Relaxed structures from a DFT study of Cu substituting for Ru at the Σ5 (210)[001] symmetric tilt grain boundary in CsCl-type RuAl

They can include metastable forms and reference structures, such as a clean host or a free molecule. Learned potentials proposed many of the starting structures, and made any amorphous part.

A periodic cell (Al102CuRu101), relaxed in r2SCAN with the first 36 atoms held:
204
Lattice="8.9491 0 0 0 13.3405 0 0 0 23.1187" pbc="T T T"
Al 1.492 8.792 0.239
Al 4.475 8.792 0.239
Al 7.458 8.792 0.239
Ru 0 10.866 0.193
Ru 2.983 10.866 0.193
Ru 5.966 10.866 0.193
Al 1.492 2.019 0.323
Al 4.475 2.019 0.323
Al 7.458 2.019 0.323
Ru 0 4.009 0.529
Ru 2.983 4.009 0.529
Ru 5.966 4.009 0.529
Al 1.492 5.805 1.626
Al 4.475 5.805 1.626
Al 7.458 5.805 1.626
Al 1.492 12.457 1.63
Al 4.475 12.457 1.63
Al 7.458 12.457 1.63
Ru 0 7.885 1.984
Ru 2.983 7.885 1.984
Ru 5.966 7.885 1.984
Al 1.492 3.628 21.249
Al 4.475 3.628 21.249
Al 7.458 3.628 21.249
Ru 0 8.159 21.508
Ru 2.983 8.159 21.508
Ru 5.966 8.159 21.508
Ru 0 1.497 21.608
Ru 2.983 1.497 21.608
Ru 5.966 1.497 21.608
Al 1.492 12.789 22.153
Al 4.475 12.789 22.153
Al 7.458 12.789 22.153
Ru 1.492 6.187 22.344
Ru 4.475 6.187 22.344
Ru 7.458 6.187 22.344
Ru 0 1.167 2.051
Ru 2.983 1.167 2.051
Ru 5.966 1.167 2.051
Al 1.492 3.218 2.714
Al 4.475 3.218 2.714
Al 7.458 3.218 2.713
Al 1.492 9.859 2.739
Al 4.475 9.86 2.739
Al 7.458 9.859 2.739
Ru 0.001 5.166 3.466
Ru 2.983 5.166 3.465
Ru 5.967 5.166 3.465
Ru 0 11.796 3.463
Ru 2.983 11.796 3.463
Ru 5.966 11.796 3.463
Al 1.492 0.492 4.093
Al 4.475 0.492 4.093
Al 7.458 0.492 4.093
Al 1.492 7.201 4.059
Al 4.475 7.201 4.058
Al 7.457 7.201 4.059
Ru 0 2.488 4.705
Ru 2.983 2.488 4.706
Ru 5.967 2.488 4.706
Ru 0.001 9.168 4.726
Ru 2.984 9.168 4.725
Ru 5.966 9.168 4.725
Al 1.492 4.458 5.45
Al 7.457 4.458 5.45
Al 4.475 4.457 5.45
Al 1.492 11.106 5.523
Al 4.475 11.107 5.523
Al 7.458 11.106 5.523
Ru 0 6.503 6.052
Ru 2.985 6.503 6.052
Ru 5.964 6.503 6.052
Ru 0.001 13.13 6.074
Ru 2.984 13.131 6.075
Ru 5.966 13.131 6.075
Al 1.492 1.816 6.699
Al 4.475 1.816 6.697
Al 7.458 1.816 6.699
Al 1.495 8.49 6.703
Al 4.475 8.491 6.707
Al 7.454 8.491 6.703
Ru 0 3.793 7.436
Ru 2.984 3.793 7.439
Ru 5.965 3.793 7.439
Ru 0 10.392 7.558
Ru 2.984 10.394 7.555
Ru 5.966 10.394 7.555
Al 1.497 5.819 7.964
Al 4.475 5.818 7.974
Al 7.452 5.819 7.964
Al 1.494 12.478 8.033
Al 4.475 12.478 8.034
Al 7.456 12.478 8.033
Ru 0 1.159 8.718
Ru 2.986 1.162 8.722
Ru 5.963 1.162 8.722
Ru 0 7.782 8.796
Ru 2.983 7.781 8.814
Ru 5.966 7.781 8.813
Al 1.493 3.074 9.457
Al 4.475 3.081 9.463
Al 7.456 3.074 9.457
Al 1.492 9.7 9.695
Al 4.475 9.701 9.697
Al 7.458 9.701 9.695
Ru 0.001 5.171 9.937
Ru 2.978 5.175 9.956
Ru 5.973 5.175 9.956
Ru 0.001 11.837 10.042
Ru 2.985 11.835 10.043
Ru 5.966 11.835 10.043
Al 1.496 0.542 10.587
Al 4.475 0.546 10.594
Al 7.454 0.542 10.587
Ru 1.47 7.14 10.786
Ru 4.475 7.138 10.798
Ru 7.478 7.14 10.786
Ru 0 2.429 11.71
Ru 2.979 2.478 11.751
Ru 5.97 2.478 11.751
Al 1.467 4.54 11.806
Al 4.475 4.548 11.802
Al 7.483 4.54 11.806
Al 1.493 11.334 11.878
Al 4.475 11.323 11.881
Al 7.457 11.333 11.878
Ru 0 9.338 12.118
Ru 2.976 9.345 12.11
Ru 5.973 9.345 12.11
Al 1.49 0.882 13.187
Al 4.474 0.895 13.189
Al 7.459 0.882 13.187
Al 1.504 7.543 13.173
Al 4.475 7.545 13.195
Al 7.446 7.543 13.173
Ru 2.976 5.461 13.545
Ru 5.973 5.461 13.546
Ru 0 5.522 13.564
Ru 0 12.162 13.614
Ru 2.988 12.184 13.606
Ru 5.961 12.185 13.605
Al 1.491 3.482 14.304
Al 4.475 3.477 14.293
Al 7.458 3.481 14.303
Al 4.475 10.124 14.276
Al 1.517 10.153 14.258
Al 7.432 10.154 14.258
Ru -0.001 1.539 15.019
Ru 2.98 1.54 15.024
Ru 5.968 1.54 15.024
Ru 2.94 8.17 15.029
Ru 6.009 8.171 15.028
Cu 0 8.182 15.078
Al 1.525 6.096 15.629
Al 4.475 6.132 15.621
Al 7.424 6.096 15.629
Al 1.487 12.835 15.656
Al 4.474 12.847 15.658
Al 7.462 12.835 15.655
Ru 0 10.79 16.247
Ru 0 4.178 16.274
Ru 2.993 4.154 16.29
Ru 5.956 4.154 16.289
Ru 2.981 10.845 16.263
Ru 5.969 10.845 16.263
Al 4.475 8.883 17.018
Al 1.485 2.222 17.081
Al 4.474 2.213 17.088
Al 7.464 2.222 17.081
Al 1.535 8.9 17.065
Al 7.414 8.9 17.065
Ru 0 0.188 17.636
Ru 2.979 0.202 17.639
Ru 5.97 0.202 17.639
Ru 2.982 6.834 17.612
Ru 5.967 6.834 17.612
Ru 0 6.868 17.56
Al 1.488 4.848 18.257
Al 4.475 4.842 18.269
Al 7.462 4.848 18.257
Al 1.494 11.514 18.259
Al 4.475 11.526 18.255
Al 7.455 11.514 18.259
Ru 0.001 9.544 18.998
Ru 2.999 9.549 19.021
Ru 5.951 9.548 19.021
Ru 0 2.938 19.105
Ru 2.981 2.94 19.112
Ru 5.968 2.94 19.112
Al 1.489 7.52 19.522
Al 4.475 7.508 19.53
Al 7.46 7.52 19.522
Al 1.488 0.858 19.596
Al 4.475 0.859 19.596
Al 7.461 0.858 19.596
Ru 0 12.173 20.288
Ru 2.983 12.174 20.286
Ru 5.967 12.174 20.286
Ru 0 5.565 20.35
Ru 2.979 5.551 20.365
Ru 5.971 5.552 20.365
Al 1.489 10.257 21.023
Al 4.475 10.265 21.044
Al 7.461 10.257 21.023

A periodic cell (Al102CuRu101), relaxed in r2SCAN with the first 36 atoms held:
204
Lattice="8.9491 0 0 0 13.3405 0 0 0 23.1187" pbc="T T T"
Al 1.492 8.792 0.239
Al 4.475 8.792 0.239
Al 7.458 8.792 0.239
Ru 0 10.866 0.193
Ru 2.983 10.866 0.193
Ru 5.966 10.866 0.193
Al 1.492 2.019 0.323
Al 4.475 2.019 0.323
Al 7.458 2.019 0.323
Ru 0 4.009 0.529
Ru 2.983 4.009 0.529
Ru 5.966 4.009 0.529
Al 1.492 5.805 1.626
Al 4.475 5.805 1.626
Al 7.458 5.805 1.626
Al 1.492 12.457 1.63
Al 4.475 12.457 1.63
Al 7.458 12.457 1.63
Ru 0 7.885 1.984
Ru 2.983 7.885 1.984
Ru 5.966 7.885 1.984
Al 1.492 3.628 21.249
Al 4.475 3.628 21.249
Al 7.458 3.628 21.249
Ru 0 8.159 21.508
Ru 2.983 8.159 21.508
Ru 5.966 8.159 21.508
Ru 0 1.497 21.608
Ru 2.983 1.497 21.608
Ru 5.966 1.497 21.608
Al 1.492 12.789 22.153
Al 4.475 12.789 22.153
Al 7.458 12.789 22.153
Ru 1.492 6.187 22.344
Ru 4.475 6.187 22.344
Ru 7.458 6.187 22.344
Ru 0 1.167 2.049
Ru 2.982 1.167 2.048
Ru 5.968 1.167 2.048
Al 1.491 3.218 2.714
Al 4.475 3.218 2.714
Al 7.459 3.218 2.714
Al 1.492 9.86 2.739
Al 4.475 9.858 2.744
Al 7.458 9.859 2.74
Ru 0.001 5.167 3.464
Ru 2.984 5.166 3.466
Ru 5.966 5.166 3.466
Ru 0.001 11.794 3.459
Ru 2.984 11.796 3.46
Ru 5.966 11.796 3.46
Al 1.489 0.493 4.092
Al 4.475 0.5 4.077
Al 7.461 0.492 4.092
Al 1.49 7.198 4.062
Al 4.475 7.201 4.061
Al 7.459 7.198 4.062
Ru 0.001 2.489 4.706
Ru 2.983 2.49 4.705
Ru 5.968 2.49 4.705
Ru 0.001 9.165 4.725
Ru 2.981 9.165 4.726
Ru 5.97 9.165 4.727
Al 1.489 4.46 5.45
Al 4.475 4.459 5.45
Al 7.46 4.46 5.45
Al 1.495 11.111 5.513
Al 4.475 11.097 5.521
Al 7.455 11.111 5.513
Ru 0 6.505 6.06
Ru 2.983 6.505 6.055
Ru 5.965 6.505 6.056
Ru 0.001 13.133 6.079
Ru 2.999 13.135 6.058
Ru 5.951 13.135 6.058
Al 1.493 1.811 6.701
Al 4.475 1.821 6.701
Al 7.457 1.811 6.701
Al 1.49 8.492 6.715
Al 4.475 8.494 6.709
Al 7.46 8.492 6.715
Ru 0 3.782 7.436
Ru 2.98 3.79 7.435
Ru 5.969 3.79 7.435
Ru 0 10.415 7.567
Ru 2.978 10.402 7.558
Ru 5.972 10.402 7.558
Al 1.488 5.814 7.968
Al 4.475 5.807 7.965
Al 7.461 5.814 7.968
Al 1.534 12.491 7.978
Al 4.475 12.474 8.044
Al 7.416 12.491 7.978
Ru 2.983 1.155 8.727
Ru 5.966 1.155 8.727
Ru 0.001 1.116 8.751
Ru 0 7.789 8.824
Ru 2.991 7.768 8.812
Ru 5.957 7.769 8.812
Al 1.487 3.073 9.451
Al 4.475 3.077 9.456
Al 7.462 3.073 9.451
Al 1.521 9.673 9.668
Al 4.475 9.708 9.687
Al 7.428 9.674 9.668
Ru 0.001 5.168 9.949
Ru 2.981 5.166 9.947
Ru 5.969 5.166 9.947
Cu 0 11.852 9.871
Ru 2.915 11.841 10.072
Ru 6.034 11.842 10.073
Al 4.475 0.541 10.597
Al 1.522 0.581 10.615
Al 7.428 0.581 10.614
Ru 1.491 7.133 10.803
Ru 4.474 7.127 10.792
Ru 7.457 7.134 10.803
Ru 0 2.444 11.739
Ru 2.987 2.48 11.761
Ru 5.961 2.48 11.76
Al 1.49 4.538 11.799
Al 4.475 4.548 11.797
Al 7.459 4.538 11.799
Al 1.4 11.339 11.879
Al 4.474 11.33 11.866
Al 7.549 11.339 11.879
Ru -0.001 9.294 12.072
Ru 2.962 9.365 12.069
Ru 5.986 9.365 12.069
Al 1.48 0.881 13.2
Al 4.474 0.881 13.191
Al 7.469 0.88 13.2
Al 1.506 7.537 13.194
Al 7.444 7.536 13.194
Al 4.475 7.562 13.174
Ru 0 5.462 13.539
Ru 2.985 5.46 13.54
Ru 5.965 5.46 13.54
Ru 2.968 12.177 13.578
Ru 5.981 12.176 13.578
Ru 0 12.166 13.692
Al 1.494 3.481 14.299
Al 4.475 3.481 14.294
Al 7.456 3.481 14.3
Al 1.51 10.12 14.275
Al 4.475 10.137 14.261
Al 7.439 10.12 14.275
Ru -0.001 1.539 15.039
Ru 2.984 1.544 15.022
Ru 5.965 1.544 15.022
Ru 0 8.181 15.028
Ru 2.989 8.177 15.025
Ru 5.96 8.177 15.026
Al 1.493 6.141 15.616
Al 4.475 6.138 15.613
Al 7.457 6.141 15.616
Al 4.475 12.842 15.638
Al 1.512 12.85 15.674
Al 7.438 12.85 15.674
Ru 0.001 4.171 16.28
Ru 2.984 4.172 16.282
Ru 5.966 4.172 16.282
Ru 0 10.84 16.275
Ru 2.987 10.852 16.266
Ru 5.962 10.852 16.266
Al 1.497 8.881 17.011
Al 4.475 8.882 17.013
Al 7.453 8.881 17.011
Al 1.495 2.23 17.086
Al 4.475 2.233 17.082
Al 7.455 2.23 17.086
Ru 0 0.205 17.641
Ru 2.989 0.207 17.642
Ru 5.96 0.207 17.642
Ru 0.001 6.837 17.609
Ru 2.984 6.833 17.611
Ru 5.966 6.834 17.611
Al 1.49 4.846 18.261
Al 4.475 4.845 18.262
Al 7.46 4.846 18.261
Al 1.493 11.52 18.262
Al 4.474 11.521 18.262
Al 7.457 11.52 18.262
Ru 0 9.541 19
Ru 2.984 9.544 19
Ru 5.966 9.544 19
Ru 0.001 2.942 19.113
Ru 2.983 2.943 19.114
Ru 5.967 2.943 19.114
Al 1.493 7.517 19.526
Al 4.475 7.518 19.526
Al 7.457 7.517 19.526
Al 1.492 0.858 19.598
Al 4.475 0.861 19.602
Al 7.457 0.858 19.598
Ru 0 12.173 20.286
Ru 2.984 12.173 20.286
Ru 5.966 12.173 20.286
Ru 0 5.553 20.362
Ru 2.984 5.552 20.363
Ru 5.966 5.552 20.363
Al 1.491 10.256 21.021
Al 4.475 10.256 21.023
Al 7.458 10.256 21.021

A slab (Al102CuRu101, net moment 1.7 μB), relaxed in r2SCAN with the first 36 atoms held:
204
Lattice="8.9491 0 0 0 13.3405 0 0 0 34.93" pbc="T T F"
Al 1.495 3.651 14.6
Al 4.478 3.651 14.6
Al 7.461 3.651 14.6
Ru 0.003 8.196 14.879
Ru 2.986 8.196 14.879
Ru 5.969 8.196 14.879
Ru 0.003 1.522 14.97
Ru 2.986 1.522 14.97
Ru 5.969 1.522 14.97
Al 1.495 12.817 15.51
Al 4.478 12.817 15.51
Al 7.461 12.817 15.51
Ru 1.495 6.225 15.707
Ru 4.478 6.225 15.707
Ru 7.461 6.225 15.707
Ru 0.003 10.901 16.637
Ru 2.986 10.901 16.637
Ru 5.969 10.901 16.637
Al 1.495 8.833 16.731
Al 4.478 8.833 16.731
Al 7.461 8.833 16.731
Al 1.495 2.046 16.805
Al 4.478 2.046 16.805
Al 7.461 2.046 16.805
Ru 0.003 4.036 16.999
Ru 2.986 4.036 16.999
Ru 5.969 4.036 16.999
Al 1.495 5.83 18.106
Al 4.478 5.83 18.106
Al 7.461 5.83 18.106
Al 1.495 12.474 18.094
Al 4.478 12.474 18.094
Al 7.461 12.474 18.094
Ru 0.003 7.904 18.471
Ru 2.986 7.904 18.471
Ru 5.969 7.904 18.471
Al 4.478 0.685 6.54
Al 1.492 7.337 6.5
Al 4.478 7.332 6.494
Al 7.464 7.336 6.501
Al 1.518 0.715 6.553
Al 7.436 0.716 6.551
Ru 0.003 5.446 7.025
Ru 2.986 5.448 7.015
Ru 5.969 5.448 7.016
Ru 2.941 12.148 7.008
Ru 6.014 12.148 7.008
Cu 0.002 12.158 7.096
Al 1.5 3.528 7.737
Al 4.477 3.527 7.736
Al 7.456 3.528 7.736
Al 1.506 10.181 7.706
Al 4.478 10.212 7.721
Al 7.449 10.181 7.706
Ru 0.002 1.554 8.299
Ru 2.991 1.568 8.336
Ru 5.964 1.568 8.336
Ru 0.004 8.211 8.274
Ru 2.99 8.22 8.272
Ru 5.965 8.219 8.272
Al 1.499 6.172 9.004
Al 4.478 6.173 9
Al 7.457 6.172 9.003
Al 4.478 12.84 9.01
Al 1.543 12.877 9.055
Al 7.412 12.877 9.055
Ru 0.003 10.879 9.637
Ru 0.003 4.184 9.707
Ru 2.985 4.185 9.706
Ru 5.97 4.185 9.706
Ru 2.978 10.861 9.678
Ru 5.978 10.861 9.678
Al 1.491 8.875 10.32
Al 4.478 8.881 10.324
Al 7.465 8.874 10.32
Al 1.503 2.232 10.427
Al 4.478 2.238 10.427
Al 7.452 2.232 10.427
Ru 0.003 0.222 10.969
Ru 2.999 0.223 11.011
Ru 5.956 0.223 11.011
Ru 0.004 6.858 10.977
Ru 2.988 6.863 10.974
Ru 5.968 6.863 10.974
Al 1.494 11.549 11.639
Al 4.478 11.536 11.642
Al 7.462 11.55 11.639
Al 1.497 4.877 11.651
Al 4.478 4.877 11.651
Al 7.459 4.877 11.651
Ru 0.003 9.558 12.341
Ru 2.983 9.556 12.342
Ru 5.974 9.557 12.341
Ru 0.004 2.965 12.469
Ru 2.986 2.963 12.473
Ru 5.97 2.962 12.473
Al 1.494 7.553 12.891
Al 4.478 7.554 12.892
Al 7.462 7.553 12.891
Al 1.489 0.889 12.95
Al 4.478 0.894 12.968
Al 7.467 0.889 12.95
Ru 0.003 12.207 13.645
Ru 2.986 12.207 13.646
Ru 5.97 12.207 13.646
Ru 0.003 5.59 13.731
Ru 2.987 5.592 13.73
Ru 5.97 5.592 13.73
Al 1.494 10.283 14.363
Al 4.478 10.283 14.361
Al 7.462 10.283 14.363
Ru 0.003 1.187 18.533
Ru 2.986 1.186 18.533
Ru 5.97 1.187 18.533
Al 1.495 3.24 19.198
Al 4.478 3.24 19.198
Al 7.461 3.24 19.198
Al 1.495 9.862 19.256
Al 4.478 9.863 19.254
Al 7.46 9.863 19.254
Ru 0.004 5.19 19.944
Ru 2.987 5.19 19.944
Ru 5.97 5.19 19.943
Ru 0.004 11.813 19.919
Ru 2.987 11.813 19.919
Ru 5.97 11.814 19.918
Al 1.495 0.503 20.577
Al 4.478 0.504 20.577
Al 7.461 0.503 20.577
Al 1.495 7.21 20.563
Al 4.478 7.21 20.562
Al 7.461 7.21 20.562
Ru 0.003 2.505 21.188
Ru 2.986 2.505 21.189
Ru 5.969 2.505 21.188
Ru 0.002 9.169 21.229
Ru 2.989 9.169 21.229
Ru 5.97 9.168 21.23
Al 1.495 4.487 21.914
Al 4.479 4.487 21.914
Al 7.46 4.487 21.914
Al 1.495 11.144 21.946
Al 4.479 11.144 21.946
Al 7.46 11.144 21.946
Ru 0.002 6.516 22.576
Ru 2.988 6.516 22.575
Ru 5.97 6.516 22.574
Ru 0.004 13.147 22.566
Ru 2.986 13.147 22.566
Ru 5.969 13.147 22.566
Al 1.495 1.827 23.182
Al 4.48 1.826 23.181
Al 7.459 1.826 23.181
Al 1.495 8.498 23.22
Al 4.483 8.495 23.232
Al 7.457 8.495 23.232
Ru 0.001 3.82 23.885
Ru 2.988 3.82 23.885
Ru 5.969 3.822 23.887
Ru 0.003 10.452 23.942
Ru 2.987 10.452 23.942
Ru 5.97 10.453 23.944
Al 1.495 5.826 24.502
Al 4.482 5.831 24.51
Al 7.457 5.831 24.51
Al 1.495 12.466 24.57
Al 4.479 12.463 24.568
Al 7.461 12.463 24.569
Ru 0.001 1.12 25.17
Ru 2.99 1.12 25.17
Ru 5.97 1.118 25.172
Ru 0.014 7.796 25.363
Ru 2.977 7.796 25.363
Ru 5.97 7.791 25.382
Al 1.496 3.06 25.828
Al 4.488 3.071 25.835
Al 7.452 3.071 25.835
Al 1.496 9.877 25.922
Al 4.477 9.861 25.924
Al 7.463 9.861 25.924
Ru 0.008 5.103 26.471
Ru 2.983 5.103 26.472
Ru 5.97 5.135 26.498
Ru 0.001 11.91 26.662
Ru 2.992 11.91 26.662
Ru 5.971 11.903 26.663
Al 1.496 0.567 27.178
Al 4.482 0.569 27.184
Al 7.458 0.569 27.184
Ru 1.495 7.078 27.326
Ru 4.42 7.084 27.335
Ru 7.521 7.084 27.334
Ru 0.005 2.545 27.848
Ru 2.987 2.545 27.848
Ru 5.97 2.547 27.858
Ru 0.021 9.133 27.889
Ru 2.971 9.133 27.89
Ru 5.971 9.09 27.878
Al 1.496 4.474 28.375
Al 4.473 4.477 28.381
Al 7.468 4.476 28.381
Al 4.485 11.037 28.426
Al 7.456 11.037 28.426
Al 1.496 11.071 28.432

A slab (Al102CuRu101, net moment 1.6 μB), relaxed in r2SCAN with the first 36 atoms held:
204
Lattice="8.9491 0 0 0 13.3405 0 0 0 34.93" pbc="T T F"
Al 1.495 3.651 14.6
Al 4.478 3.651 14.6
Al 7.461 3.651 14.6
Ru 0.003 8.196 14.879
Ru 2.986 8.196 14.879
Ru 5.969 8.196 14.879
Ru 0.003 1.522 14.97
Ru 2.986 1.522 14.97
Ru 5.969 1.522 14.97
Al 1.495 12.817 15.51
Al 4.478 12.817 15.51
Al 7.461 12.817 15.51
Ru 1.495 6.225 15.707
Ru 4.478 6.225 15.707
Ru 7.461 6.225 15.707
Ru 0.003 10.901 16.637
Ru 2.986 10.901 16.637
Ru 5.969 10.901 16.637
Al 1.495 8.833 16.731
Al 4.478 8.833 16.731
Al 7.461 8.833 16.731
Al 1.495 2.046 16.805
Al 4.478 2.046 16.805
Al 7.461 2.046 16.805
Ru 0.003 4.036 16.999
Ru 2.986 4.036 16.999
Ru 5.969 4.036 16.999
Al 1.495 5.83 18.106
Al 4.478 5.83 18.106
Al 7.461 5.83 18.106
Al 1.495 12.474 18.094
Al 4.478 12.474 18.094
Al 7.461 12.474 18.094
Ru 0.003 7.904 18.471
Ru 2.986 7.904 18.471
Ru 5.969 7.904 18.471
Al 1.494 0.7 6.54
Al 4.478 0.7 6.54
Al 7.461 0.7 6.54
Al 1.495 7.336 6.501
Al 4.478 7.336 6.501
Al 7.461 7.336 6.501
Ru 0.003 5.449 7.019
Ru 2.986 5.449 7.019
Ru 5.969 5.449 7.019
Ru 0.003 12.149 7.021
Ru 2.986 12.149 7.021
Ru 5.969 12.149 7.021
Al 1.495 3.527 7.738
Al 4.478 3.527 7.738
Al 7.461 3.527 7.738
Al 1.495 10.204 7.706
Al 4.478 10.204 7.706
Al 7.461 10.204 7.706
Ru 0.003 1.567 8.327
Ru 2.986 1.567 8.327
Ru 5.969 1.567 8.327
Ru 0.003 8.225 8.272
Ru 2.986 8.225 8.272
Ru 5.969 8.225 8.272
Al 1.495 6.178 9.002
Al 4.478 6.178 9.002
Al 7.461 6.178 9.002
Al 1.495 12.86 9.025
Al 4.478 12.86 9.025
Al 7.461 12.86 9.025
Ru 0.003 4.186 9.704
Ru 2.986 4.186 9.704
Ru 5.969 4.186 9.704
Ru 0.003 10.868 9.674
Ru 2.986 10.868 9.674
Ru 5.969 10.868 9.674
Al 1.495 8.878 10.322
Al 4.478 8.878 10.322
Al 7.461 8.878 10.322
Al 1.495 2.233 10.421
Al 4.478 2.233 10.421
Al 7.461 2.233 10.421
Ru 0.004 0.225 11
Ru 2.986 0.225 11
Ru 5.97 0.225 11
Ru 0.004 6.863 10.974
Ru 2.987 6.863 10.974
Ru 5.97 6.863 10.974
Al 1.495 4.878 11.65
Al 4.478 4.878 11.65
Al 7.461 4.878 11.65
Al 1.495 11.549 11.64
Al 4.478 11.549 11.64
Al 7.461 11.549 11.64
Ru 0.004 9.561 12.336
Ru 2.986 9.561 12.336
Ru 5.97 9.561 12.336
Ru 0.004 2.964 12.469
Ru 2.987 2.963 12.469
Ru 5.97 2.963 12.469
Al 1.495 7.555 12.891
Al 4.478 7.555 12.891
Al 7.461 7.555 12.891
Al 1.495 0.892 12.957
Al 4.478 0.893 12.957
Al 7.461 0.892 12.957
Ru 0.003 12.207 13.644
Ru 2.986 12.207 13.644
Ru 5.969 12.207 13.644
Ru 0.004 5.592 13.73
Ru 2.987 5.592 13.73
Ru 5.97 5.592 13.73
Al 1.495 10.282 14.361
Al 4.478 10.282 14.361
Al 7.461 10.282 14.361
Ru 0.003 1.186 18.532
Ru 2.986 1.186 18.533
Ru 5.969 1.186 18.532
Al 1.495 3.239 19.196
Al 4.478 3.239 19.197
Al 7.461 3.238 19.196
Al 1.494 9.863 19.256
Al 4.479 9.862 19.255
Al 7.461 9.864 19.253
Ru 0.004 5.189 19.944
Ru 2.984 5.19 19.944
Ru 5.972 5.189 19.943
Ru 0.004 11.816 19.921
Ru 2.987 11.813 19.919
Ru 5.969 11.814 19.919
Al 1.494 0.504 20.577
Al 4.478 0.504 20.578
Al 7.461 0.504 20.577
Al 1.494 7.211 20.56
Al 4.478 7.212 20.558
Al 7.462 7.211 20.559
Ru 0.004 2.505 21.185
Ru 2.985 2.506 21.188
Ru 5.971 2.506 21.188
Ru 0.001 9.167 21.229
Ru 2.987 9.169 21.23
Ru 5.972 9.169 21.231
Al 1.487 4.486 21.923
Al 4.479 4.491 21.903
Al 7.468 4.485 21.923
Al 1.492 11.143 21.946
Al 4.479 11.144 21.946
Al 7.463 11.144 21.947
Ru 0.002 6.521 22.573
Ru 2.985 6.52 22.569
Ru 5.973 6.519 22.566
Ru 0.004 13.146 22.564
Ru 2.983 13.143 22.562
Ru 5.973 13.144 22.562
Al 1.494 1.826 23.184
Al 4.48 1.812 23.185
Al 7.46 1.827 23.184
Al 1.49 8.499 23.225
Al 4.484 8.498 23.225
Al 7.461 8.494 23.241
Ru 0.001 3.813 23.909
Ru 3.002 3.816 23.874
Ru 5.955 3.82 23.876
Ru 0.003 10.453 23.943
Ru 2.986 10.453 23.942
Ru 5.97 10.456 23.944
Al 1.494 5.825 24.496
Al 4.483 5.838 24.489
Al 7.457 5.832 24.505
Al 1.492 12.468 24.571
Al 4.479 12.472 24.568
Al 7.463 12.465 24.57
Ru 0 1.135 25.208
Ru 2.98 1.12 25.176
Ru 5.981 1.119 25.179
Ru 0.017 7.787 25.381
Ru 2.986 7.797 25.358
Ru 5.959 7.792 25.383
Al 1.524 3.083 25.804
Al 7.421 3.098 25.812
Al 4.49 3.056 25.851
Al 1.497 9.867 25.921
Al 4.477 9.869 25.923
Al 7.462 9.85 25.924
Ru 2.994 5.104 26.44
Ru 0.011 5.118 26.499
Ru 5.957 5.141 26.468
Ru 0.001 11.894 26.655
Ru 2.991 11.907 26.659
Ru 5.971 11.901 26.663
Al 1.5 0.544 27.187
Al 7.454 0.546 27.195
Al 4.482 0.569 27.176
Ru 1.57 7.088 27.339
Ru 4.404 7.082 27.337
Ru 7.462 7.095 27.348
Cu 0.003 2.56 27.797
Ru 2.943 2.539 27.858
Ru 6.016 2.54 27.869
Ru 0.023 9.113 27.885
Ru 5.957 9.105 27.882
Ru 2.981 9.153 27.897
Al 1.538 4.509 28.346
Al 4.473 4.457 28.355
Al 7.427 4.514 28.353
Al 7.465 11.031 28.423
Al 1.485 11.07 28.431
Al 4.486 11.057 28.434
